r2SCAN meta-GGA gives AgVO<sub>3</sub> (silver metavanadate) (space group R-3, No. 148) a lattice vibrational free energy at 50 K of 63 meV/atom, a lattice vibrational free energy at 100 K of 60 meV/atom, a lattice vibrational free energy at 200 K of 48 meV/atom, a lattice vibrational free energy at 298 K of 29 meV/atom, a lattice vibrational free energy at 600 K of -69 meV/atom and a lattice vibrational free energy at 1000 K of -253 meV/atom. r2SCAN meta-GGA predicts that palmierite (potassium lead sulfate) has a lattice vibrational free energy at 50 K of 78 meV/atom, a lattice vibrational free energy at 100 K of 75 meV/atom, a lattice vibrational free energy at 200 K of 61 meV/atom, a lattice vibrational free energy at 298 K of 40 meV/atom, a lattice vibrational free energy at 600 K of -59 meV/atom and a lattice vibrational free energy at 1000 K of -242 meV/atom. r²SCAN+U gives Ca2CrNbO6 (space group P21/c) a lattice vibrational free energy at 50 K of 66 meV/atom, a lattice vibrational free energy at 100 K of 65 meV/atom, a lattice vibrational free energy at 200 K of 58 meV/atom, a lattice vibrational free energy at 298 K of 43 meV/atom, a lattice vibrational free energy at 600 K of -39 meV/atom and a lattice vibrational free energy at 1000 K of -204 meV/atom. r2SCAN meta-GGA predicts that potassium lanthanum oxide (KLaO<sub>2</sub>) (space group R-3m, No. 166) has a lattice vibrational free energy at 50 K of 40 meV/atom, a lattice vibrational free energy at 100 K of 37 meV/atom, a lattice vibrational free energy at 200 K of 21 meV/atom, a lattice vibrational free energy at 298 K of -4 meV/atom, a lattice vibrational free energy at 600 K of -123 meV/atom and a lattice vibrational free energy at 1000 K of -340 meV/atom. r²SCAN+U predicts that zinc manganese oxide (Zn<sub>3</sub>Mn<sub>9</sub>O<sub>16</sub>) (space group P-4m2, No. 115) has a lattice vibrational free energy at 50 K of 67 meV/atom, a lattice vibrational free energy at 100 K of 66 meV/atom, a lattice vibrational free energy at 200 K of 58 meV/atom, a lattice vibrational free energy at 298 K of 43 meV/atom, a lattice vibrational free energy at 600 K of -38 meV/atom and a lattice vibrational free energy at 1000 K of -202 meV/atom. r²SCAN+rVV10 predicts that defect chalcopyrite magnesium gallium selenide has a lattice vibrational free energy at 50 K of 31 meV/atom, a lattice vibrational free energy at 100 K of 27 meV/atom, a lattice vibrational free energy at 200 K of 6 meV/atom, a lattice vibrational free energy at 298 K of -24 meV/atom, a lattice vibrational free energy at 600 K of -162 meV/atom and a lattice vibrational free energy at 1000 K of -403 meV/atom. r²SCAN+rVV10 gives rubidium platinum sulfide (Rb<sub>2</sub>PtS<sub>2</sub>) (space group Immm, No. 71) a lattice vibrational free energy at 50 K of 28 meV/atom, a lattice vibrational free energy at 100 K of 22 meV/atom, a lattice vibrational free energy at 200 K of -1 meV/atom, a lattice vibrational free energy at 298 K of -36 meV/atom, a lattice vibrational free energy at 600 K of -184 meV/atom and a lattice vibrational free energy at 1000 K of -441 meV/atom. r2SCAN meta-GGA predicts that intermetallic TiRuIrAl (space group F-43m, No. 216) has a lattice vibrational free energy at 50 K of 44 meV/atom, a lattice vibrational free energy at 100 K of 42 meV/atom, a lattice vibrational free energy at 200 K of 30 meV/atom, a lattice vibrational free energy at 298 K of 8 meV/atom, a lattice vibrational free energy at 600 K of -99 meV/atom and a lattice vibrational free energy at 1000 K of -299 meV/atom. r²SCAN+U gives SrMnO<sub>4</sub> (strontium manganate(VI)) (space group P2<sub>1</sub>/c, No. 14) a lattice vibrational free energy at 50 K of 67 meV/atom, a lattice vibrational free energy at 100 K of 64 meV/atom, a lattice vibrational free energy at 200 K of 51 meV/atom, a lattice vibrational free energy at 298 K of 31 meV/atom, a lattice vibrational free energy at 600 K of -68 meV/atom and a lattice vibrational free energy at 1000 K of -254 meV/atom. r2SCAN meta-GGA gives lithium beryllium arsenide (LiBeAs) (space group P4/nmm, No. 129) a lattice vibrational free energy at 50 K of 52 meV/atom, a lattice vibrational free energy at 100 K of 50 meV/atom, a lattice vibrational free energy at 200 K of 39 meV/atom, a lattice vibrational free energy at 298 K of 20 meV/atom, a lattice vibrational free energy at 600 K of -79 meV/atom and a lattice vibrational free energy at 1000 K of -267 meV/atom. r2SCAN meta-GGA predicts that TaMnRuSn (space group F-43m) has a lattice vibrational free energy at 50 K of 34 meV/atom, a lattice vibrational free energy at 100 K of 32 meV/atom, a lattice vibrational free energy at 200 K of 16 meV/atom, a lattice vibrational free energy at 298 K of -10 meV/atom, a lattice vibrational free energy at 600 K of -133 meV/atom and a lattice vibrational free energy at 1000 K of -355 meV/atom. r2SCAN meta-GGA gives intermetallic ErNiGa<sub>2</sub> (space group Cmcm, No. 63) a lattice vibrational free energy at 50 K of 27 meV/atom, a lattice vibrational free energy at 100 K of 23 meV/atom, a lattice vibrational free energy at 200 K of 3 meV/atom, a lattice vibrational free energy at 298 K of -29 meV/atom, a lattice vibrational free energy at 600 K of -170 meV/atom and a lattice vibrational free energy at 1000 K of -417 meV/atom.